DD-r²SCAN gives the complex formed by an O monovacancy and Zr on the Hf site in monoclinic HfO2 (O sublattice position coordinated by 4 Hf atoms, mean separation 2.20 Å, total spin magnetization 1 μB (charge state +1), 0 μB (charge state 0), metastable state of the +1 defect) (remark: such values missed their lab check) an emission width at 0 K (electron capture at charge +1) of 0.49 eV. HISS gives H in an interstitial position in 4H-CSi (net magnetization 1 μB (q = 0), 0 μB (q = -1), metastable geometry for q = -1) (remark: one charge is never the lowest (negative U); such values missed their lab check) an emission width at 0 K (electron capture at charge 0) of 0.58 eV and an emission width at 0 K (hole capture at charge -1) of 0.52 eV. HSE06 hybrid DFT predicts that the B–vacancy pair in diamond cubic Si (Fd-3m) (net spin moment: 0 μB for charge +1, 1 μB for charge 0) (remark: such values missed their lab check) has an emission width at 0 K (electron capture at charge +1) of 0.11 eV. r2SCAN meta-GGA predicts that the complex formed by H in an interstitial position and B on the Si site in β-N4Si3 (P6_3/m) (net magnetization 1 μB (q = -1), 0 μB (q = -2), metastable geometry for q = -1) (remark: it has rearranged away from the named sites; one charge is never the lowest (negative U); the pair isn't bound at some charges; such values missed their lab check) has an emission width at 0 K (electron capture at charge -1) of 0.67 eV.